DFT results

Se on C's site in 4H-SiC (P63mc) (4H polytype, hexagonal (h) C site, charge +2, no free-carrier scattering, 1e20 defects/cm³) was studied in r2SCAN + T-matrix and Boltzmann transport (remark: this method missed its lab check on dopants that give free carriers; the defect's scattering is probably a little low), where its lattice thermal conductivity perpendicular to the c axis at room temperature equals 185 W m-1 K-1 and its lattice thermal conductivity along the c axis at room temperature equals 164 W m-1 K-1.